metal-ferroelectric-metal stack of (001)-oriented P4mm PbTiO₃ and Pt(001) electrodes at zero bias, 21 cation planes thick, ending in PbO, fcc Pt strained to fit the film, abrupt single-domain model | LDA on r²SCAN+rVV10 geometries (remark: the same calculation in r2SCAN+rVV10 missed its lab check; includes any change in the interface's bonding) | change in electron Schottky barrier height on polarization reversal (P away from minus toward the electrode): 0.33 eV
short-circuited SrRuO₃(001)/wurtzite AlN(0001)/SrRuO₃(001) capacitor with SrO-terminated electrodes, 8 cation planes thick, cubic perovskite SrRuO3 strained to fit the film, abrupt single-domain model | spin-polarized r²SCAN+rVV10 on geometries relaxed without spin (remark: the same calculation in r2SCAN+rVV10 missed its lab check; an electrode reconstructed; carriers spilled into the film in r2SCAN+rVV10, so barriers and fields reflect a pinned band edge, not the interface; includes any change in the interface's bonding) | change in electron Schottky barrier height on polarization reversal (P away from minus toward the electrode): 5.08 eV
a shorted capacitor of tetragonal (P4mm) PbTiO3 (001) between RuO2-ended SrRuO3(001) electrodes, 25 cation planes thick, ending in PbO, cubic perovskite SrRuO3 strained to fit the film, abrupt single-domain model | TASK on r²SCAN+rVV10 geometries (remark: the same calculation in r2SCAN+rVV10 missed its lab check; carriers spilled into the film in r2SCAN+rVV10, so barriers and fields reflect a pinned band edge, not the interface; includes any change in the interface's bonding) | change in electron Schottky barrier height on polarization reversal (P away from minus toward the electrode): 1.60 eV
Pca2_1 Hf₀.₅Zr₀.₅O₂(001) ferroelectric capacitor with IrAl(110) top and bottom electrodes in short circuit, 8 cation planes thick, ordered alloy, CsCl-type IrAl strained to fit the film, abrupt single-domain model, polarization counted from cubic fluorite | LDA on r²SCAN+rVV10 geometries (remark: the same calculation in r2SCAN+rVV10 missed its lab check; includes any change in the interface's bonding) | change in electron Schottky barrier height on polarization reversal (P away from minus toward the electrode): 0.00 eV
shorted LaNiO₃(001)/BaTiO₃(001)/LaNiO₃(001) MFM stack (tetragonal P4mm ferroelectric, LaO electrode termination), 17 cation planes thick, ending in TiO2, cubic perovskite LaNiO3 strained to fit the film, abrupt single-domain model | r²SCAN+rVV10 (remark: this method missed its lab check; carriers spilled into the film in r2SCAN+rVV10, so barriers and fields reflect a pinned band edge, not the interface; includes any change in the interface's bonding) | change in electron Schottky barrier height on polarization reversal (P away from minus toward the electrode): 0.71 eV | switching-induced shift of the electron injection barrier, extrapolated to a thick film (P away from minus toward the electrode): 1.34 eV | effective screening length λ_eff: 0.172 Å
RuAl(001)/BaTiO₃(001)/RuAl(001) capacitor (P4mm film, Ru-terminated electrodes) under short-circuit boundary conditions, 17 cation planes thick, ending in BaO, CsCl-type RuAl strained to fit the film, abrupt single-domain model | r²SCAN+rVV10 (remark: this method missed its lab check; the electrode is strained by up to 5.9%; carriers spilled into the film in r2SCAN+rVV10, so barriers and fields reflect a pinned band edge, not the interface; includes any change in the interface's bonding) | change in electron Schottky barrier height on polarization reversal (P away from minus toward the electrode): 0.21 eV | switching-induced shift of the electron injection barrier, extrapolated to a thick film (P away from minus toward the electrode): 0.23 eV | effective screening length λ_eff: 0.030 Å
short-circuited CoAl(110)/wurtzite AlN(0001)/CoAl(110) capacitor, 8 cation planes thick, CsCl-type CoAl strained to fit the film, abrupt single-domain model | spin-polarized r²SCAN+rVV10 on geometries relaxed without spin (remark: the same calculation in r2SCAN+rVV10 missed its lab check; includes any change in the interface's bonding) | change in electron Schottky barrier height on polarization reversal (P away from minus toward the electrode): -0.50 eV
short-circuited metal-insulator-metal stack (metal: Al(111), insulator: wurtzite Al₀.₆₇Sc₀.₃₃N(0001)), 10 cation planes thick, ordered alloy with zigzag chains of the rarer cation, fcc Al strained to fit the film, abrupt single-domain model | PBEsol on r²SCAN+rVV10 geometries (remark: the same calculation in r2SCAN+rVV10 missed its lab check; an electrode reconstructed; includes any change in the interface's bonding) | change in electron Schottky barrier height on polarization reversal (P away from minus toward the electrode): -0.13 eV